- Cu3AgCd2Ge2Se4Te4 (P1): HSE06 E_form -0.4 eV atom⁻¹
- Na3B20 (P2/m), C substituting for B (site 2 of 6), 1 in 40: r2SCAN substitution energy E_sub -0.7 eV